First-principles data

the gas-phase ligand exchange Pt(CH3)2(cod) + BH3 → PtH(CH3)(cod) + BH2CH3 (cod: 1,5-cyclooctadiene) was studied in r²SCAN-D4//ωB97X-D3(BJ) (remark: not checked against measurements), where its heat of reaction ΔH at 298 K equals -53.7 kJ mol⁻¹. A Ga atom (bonded to 4 O; 3.59 Å from the defect) at interstitial H (charge -1; as H on metal; nearest metals Zn at 1.7 Å, In at 1.9 Å, Ga at 2.9 Å, In at 3.1 Å and Ga at 3.5 Å) in amorphous InGaZnO4 cooled from the melt at 270 K/ps was studied in r2SCAN meta-GGA (remark: not checked against measurements; a learned potential made the glass; usually not the lowest form at this charge; includes a lasting rearrangement of the glass; without the cell's charged background, about 0.2 eV higher per unit of positive charge; with the core hole its sign may differ), where its initial-state contribution to the Ga 1s binding energy shift from the average over Ga atoms in the defect-free film equals 0.25 eV and its initial-state chemical shift of the Ga 1s XPS binding energy from the same atom's defect-free value equals 0.02 eV. a two-atom system of uncharged Si and Rb in free space (lowest of the calculated electronic states) was studied in scalar-relativistic r²SCAN, where its highest occupied molecular orbital (HOMO) energy at r = 1.1 Å equals -2.79 eV, its highest occupied molecular orbital (HOMO) energy at r = 1.2 Å equals -2.82 eV, its highest occupied molecular orbital (HOMO) energy at r = 1.3 Å equals -2.87 eV, its highest occupied molecular orbital (HOMO) energy at r = 1.4 Å equals -2.90 eV, its highest occupied molecular orbital (HOMO) energy at r = 1.5 Å equals -2.92 eV and its highest occupied molecular orbital (HOMO) energy at r = 1.6 Å equals -2.90 eV. Si vacancy in W5Si3 (I4/mcm) (site of multiplicity 4 and symmetry 422) was studied in r2SCAN meta-GGA, where its Ω_rel (supercell size: 128 sites) equals -5.4 Å^3. the gas-phase dissociative electron attachment e⁻ + SeH(iPr) → Se(iPr) + H⁻ was studied in r²SCAN-D4//ωB97X-D3(BJ) (remark: not checked against measurements), where its reaction threshold energy from thermochemistry at 0 K equals 2.49 eV. gaseous LuBr2 (name: lutetium dibromide) was studied in ωB97X-D3(BJ), where its Lu(center)–Br(ligand) distance equals 2.528 Å and its Br–Lu–Br angle equals 134 °. W on Se's site beside a vacancy of Se across the layer in free-standing monolayer 2H-WSe2 was studied in HSE06 hybrid DFT, where its equilibrium charge state at midgap equals 0.00 e, its upper end of the range of stable charges equals 1 e and its stable charge state, min. equals -1 e. Within r²SCAN+rVV10, octylphosphonic acid adsorbed on bare (111) face of copper (surface cell area 1.48 nm²) (remark: crowded by its periodic images) is found to have an adsorption energy of the intact molecule, negative when bound of -1.86 eV. Ti(NH2)I2(ads) → TiI2(ads) + NH2(ads) on mixed-terminated (N/Ti) TiN(100) was studied in RPBE//rev-vdW-DF2 (remark: this method puts whole depositions too far uphill), where its reaction energy relative to isolated adsorbed species, without coadsorbate interactions equals 1.15 eV. Within ωB97M-V/SMD//B3LYP-D4, the second transition state in the aqueous cleavage of the Si-Si bond of SiH2(OH)-Si(SiH3)2GeH3 (a cluster model of SiGe) by OH⁻ (3 further explicit waters, etchant at 1 mol/L, associative path; at this point: Si-Si breaks) is found to have a Si-Si Wiberg bond order (bond to the leaving group) of 0.54, an intrinsic atomic orbital (IAO) charge on the Si center of 1.16 e and a leaving-silicon IAO charge of -0.30 e. Within r²SCAN+rVV10, V on Pt(100) in pseudomorphic registry (1 ML) is found to have a work function of 4.16 eV, a shortest bond from the contact layer to a substrate Pt atom of 2.60 Å, a mean Bader charge per first-layer atom of 0.77 e, an absolute Hirshfeld spin moment per atom of the top layer of 2.89 μB and a top-layer εd relative to EF of 0.57 eV. Within r²SCAN with half a core hole, an O atom (neighbours In at 2.10 Å (which has 5 O), In at 2.10 Å (5 O), In at 2.19 Å (6 O)) in amorphous In-Ga-Zn oxide (In:Ga:Zn = 10:1:1) (defect-free, quenched sample 2, 1 eV broadening, energy scale calibrated to ZnO's measured peak) (remark: such values missed their lab check; a learned potential made the glass) is found to have an onset energy of the oxygen K-edge NEXAFS spectrum at the 0.25 Mb level of 530.87 eV, an O K-edge XAS intensity-weighted average energy (IWAE, 528–548 eV) of 538.11 eV, an E_peak (O K-edge XAS, peak 1 of 4) of 533.5 eV, a photon energy of O K-edge absorption peak 2 of 4 of 535.7 eV, an O K-edge photoabsorption peak location (no. 3 of 4) of 537.7 eV and an energy of the 4th of 4 peaks in the oxygen K-edge X-ray absorption spectrum of 544.3 eV. The γ-line for a rigid shift of 1/3[2-1-10] on the (0001) plane of hexagonal Os (P63/mmc) was studied in RPBE on r²SCAN geometries (remark: not checked against measurements), where its unstable stacking energy, atoms relaxed only perpendicular to the fault plane equals 1833 mJ/m². N₂H₄* → 2 NH₂* on F-precovered Ir(111) (13.6 F/nm²) (1.03 nm² surface supercell) was studied in harmonic transition-state theory on rev-vdW-DF2 (remark: this method missed its lab check on clean surfaces' barriers; any barrier to entering the layer is left out; no saddle, and the path may rise further), where its log10(reaction probability per collision from the gas) at 300 °C, site blocking by the layer ignored equals 0.0. The initial uptake of tetrakis(dimethylamido)hafnium after the inhibitor butanal (100 Pa; a layer with a one-molecule gap in each cell wherever it stays) on bare W(110) surface versus a methylated amorphous SiO2 surface used to model SiOCH, with 2.8 Si-CH3 and 1.4 OH per nm² (P_prec = 10 Pa) was studied in transition-state theory on optB88-vdW//r²SCAN+rVV10 (no better than guessing on published processes) (remark: r2SCAN+rVV10 missed its lab check on sticking probabilities; first steps on ideal surfaces, not a film's selectivity; one patch of a glass that a learned potential made; the limits are for a further step that takes 1 s or no time; the slab may have a lower form; this approach missed its lab check on selectivity; uptake on SiOCH may be too high; uptake on W(110) may be too high), where its lower bound on the orders of magnitude by which uptake is faster on W(110) than on SiOCH at 150 °C equals -5.0, its lower bound on the orders of magnitude by which uptake is faster on W(110) than on SiOCH at 250 °C equals -6.1, its lower bound on the orders of magnitude by which uptake is faster on W(110) than on SiOCH at 350 °C equals -6.8, its upper bound on log10 of the uptake-rate ratio, W(110) to SiOCH, at 150 °C equals -2.7, its upper bound on log10 of the uptake-rate ratio, W(110) to SiOCH, at 250 °C equals -4.3 and its upper bound on log10 of the uptake-rate ratio, W(110) to SiOCH, at 350 °C equals -5.3. monoclinic Ga2O3 was studied in PBEsol (partly with r²SCAN force constants), where its phonon cutoff frequency equals 23.1 THz and its direction-averaged vLA equals 6.88 km/s. the reaction Rh(EtCp)(chd)* + O* → Rh(cyclo[C(CHCH3)CHCHCHCH])(chd)* + OH* on Rh(111) (chd: 1,3-cyclohexadiene) was studied in rev-vdW-DF2, where its d(C–H) at the transition state for the bond being cleaved equals 1.47 Å, its H-O bond length in the transition state (forming bond) equals 1.12 Å, its imaginary frequency of the transition state (magnitude, rigid slab) equals 784 cm^-1, its q_Bader(ads) at the TS equals -0.45 e and its zero-point energy contribution to the forward activation barrier equals -0.15 eV. Within rev-vdW-DF2//r²SCAN+rVV10, the reaction SiH3(NiPr2) → SiH3* + NiPr2* (SiH3(NiPr2) = (diisopropylamino)silane) on bare W(110) (1.13 nm² cell) (remark: not checked against measurements) is found to have an energy of the adsorbed products relative to the separated reactants, with surface annealing of -3.00 eV. Within ωB97M-V//ωB97X-D3(BJ), the gas-phase ligand exchange MoF5 + Si2H6 → MoHF4 + SiH3SiH2F (remark: not checked against measurements) is found to have a heat of reaction ΔH at 298 K of -31.7 kJ mol⁻¹, a reaction Gibbs energy ΔrG at 100 °C and 1 bar of -36.9 kJ mol⁻¹, a reaction Gibbs energy ΔrG at 200 °C and 1 bar of -38.4 kJ mol⁻¹, a reaction Gibbs energy ΔrG at 300 °C and 1 bar of -40.0 kJ mol⁻¹ and a reaction Gibbs energy ΔrG at 400 °C and 1 bar of -41.6 kJ mol⁻¹. Within r2SCAN meta-GGA, an O atom (bonded to 3 Ga; 2.10 Å from the defect) at an O vacancy holding two H (charge +2; as one H on metal and a hydroxyl; the missing O was bonded to 3 Ga; nearest metals Ga at 1.6 Å, Ga at 2.0 Å, Ga at 2.7 Å, Ga at 3.4 Å and Ga at 3.4 Å) in amorphous Ga-Zn mixed oxide with a molar Ga-to-Zn ratio of 2:1 (remark: such values missed their lab check; a learned potential made the glass; includes a lasting rearrangement of the glass) is found to have a ¹⁷O quadrupole coupling C_Q (eQV_zz/h) of 5.73 MHz and a η (EFG) of 0.30. the aqueous equilibrium [MoCl(H2O)5]²⁺ ⇌ [MoCl(OH)(H2O)4]⁺ + H⁺ was studied in r²SCAN-D4/SMD//B3LYP-D4 with no outer waters and a literature proton hydration energy (remark: the same calculation in ωB97M-V/SMD missed its lab check; the method's mean absolute error on like measurements is 4.0 log units), where its pK_a at 25 °C equals -0.1. the aqueous cleavage of the Si-Si bond of SiH2(OH)-SiH2F (a cluster model of silicon) by OH⁻ (3 further explicit waters, etchant at 1 mol/L, associative path) was studied in ωB97M-V/SMD//B3LYP-D4 (remark: this method missed its lab check), where its relative free energy of the product complex (PC) at 25 °C, with the sum of the isolated reactants set to zero equals -107.9 kJ mol⁻¹. Within scalar-relativistic ωB97M-V, a two-atom system of uncharged Be and Ba in free space (lowest-energy state found, separate α and β spatial orbitals) (remark: unlike r2SCAN's) is found to have a net number of unpaired spins at a separation of 0.2 Å of 2. A surface Al atom (bonded to 3 O, and to N of the adsorbate; 0.3 Å above the adsorbate-free surface's top heavy atom) beside intact adsorbed NMe3 on bare α-Al2O3(0001) (coverage 0.73 per nm²) was studied in r²SCAN on r²SCAN+rVV10 geometries, where its ground-state partial charge on Al from Bader analysis equals 2.46 e and its final-state partial charge on Al from Bader analysis, including the charge of the core hole equals 2.94 e. the reaction RuCl(CO)2* → RuCl(CO)* + CO* on Ru/Si-terminated CsCl-type RuSi(110) was studied in harmonic transition-state theory on r²SCAN+rVV10//rev-vdW-DF2 (remark: the same calculation in rev-vdW-DF2 missed its lab check on barriers), where its log10 kf(200 °C) in s⁻¹ equals 3.1, its log10 kf(300 °C) in s⁻¹ equals 4.7, its log10 kf(400 °C) in s⁻¹ equals 5.9 and its log10 of the reverse rate coefficient in s⁻¹ per surface site at 300 °C, for unit coverages of the reacting species equals 3.2. an unsupported 12-cation-layer (001) slab cleaved from ferroelectric o-HfO2 (Pca21) (polar axis along c, 1×2 supercell, 1 O²⁻ transferred from the negative to the positive surface per 52 Å²) was studied in PBEsol on r²SCAN+rVV10 geometries (remark: not checked against measurements; rough, as the bare film leaves this phase), where its (E − E_bare)/N for N charge pairs placed on the film's surfaces equals 1.796 eV. Within HSE06 on r²SCAN geometries, substitutional Ge_(1−x)Tl_x (Fd-3m, x = 3.12%, [Tl] = 1.4×10²¹ cm⁻³) (periodically repeated neutral dopants, lattice constants fixed at the undoped r2SCAN values, no SOC, L-point conduction band edge) (remark: not checked against measurements) is found to have a Fermi level position below the valence band maximum of 0.460 eV and a depth of the Fermi level below the CBM of 1.010 eV. The point defect Hf_B in zinc-blende BP (F-43m) (off-centre Hf configuration, q = +1, n_def = 1 × 10^20 cm^-3, phonon–electron scattering omitted) was studied in r²SCAN + T-matrix and Boltzmann transport (remark: this method missed its lab check on dopants that give free carriers), where its average phonon-defect relaxation rate 1/τ at 1.5 THz, mass mismatch only equals 1.4 ns⁻¹, its average phonon-defect relaxation rate 1/τ at 2 THz, mass mismatch only equals 6.1 ns⁻¹, its average phonon-defect relaxation rate 1/τ at 3 THz, mass mismatch only equals 130 ns⁻¹, its average phonon-defect relaxation rate 1/τ at 4 THz, mass mismatch only equals 710 ns⁻¹, its average phonon-defect relaxation rate 1/τ at 6 THz, mass mismatch only equals 80 ns⁻¹ and its average phonon-defect relaxation rate 1/τ at 8 THz, mass mismatch only equals 70 ns⁻¹. AlCl3 on the fully Si–Cl terminated Si(111) surface (adsorbed as the whole molecule, 0.87 per square nanometre) was studied in CCSD(T)-corrected RPA+rSE//r²SCAN+rVV10 (remark: not checked against measurements; counts from the monomer, though the vapour can be largely dimers), where its binding energy to the surface (negative if bound) equals -0.34 eV. polar orthorhombic (Pca21) ZrO2 with Ca on 3.12% of the cation sites and compensating vacancies on 1.56% of the O sites (uniform switching with polar-spacer interchange, (001) film, ε_biax = -3%, one quasirandom Zr31CaO63 cell) was studied in r2SCAN meta-GGA (remark: not checked against measurements), where its transition-state energy for polarization switching, relative to the initial polar state equals 48.7 meV per formula unit, its total energy change on polarization reversal with the dopant configuration frozen equals 26.1 meV per formula unit and its switched charge density along c divided by two (Ps) equals 56.9 μC cm⁻². Within rev-vdW-DF2, Mo on W's site in free-standing monolayer WSSe (Janus 2H) (remark: not checked against measurements) is found to have a formation energy in the neutral charge state with bulk bcc Mo and bcc W as references of -0.30 eV. Within r²SCAN+rVV10, a short-circuited Cu(111)/wurtzite Al0.86Sc0.14N(0001)/Cu(111) capacitor (film: 8 cation layers, single domain, alloy ordering: zigzag minority-cation chains, electrodes: FCC Cu strained to film, interfaces: abrupt) (remark: the same calculation in HSE06 missed its lab check) is found to have an electron barrier Φe at the interface with negative bound polarization charge of 2.04 eV, a Φn (P pointing toward the interface) of 1.94 eV, an EF − EV at the interface that the polarisation points away from of 1.81 eV and a hole Schottky barrier height with polarization pointing toward the interface of 1.91 eV.